Computed values

compound; space group; theory; result
RuN2O2F4; No. 12; optB86b-vdW; "calculated density 3.32 g/cm³; energy relative to competing phases 219 meV/atom"
Sb3BO6; P21; HSE06; E_f -1.6 eV per atom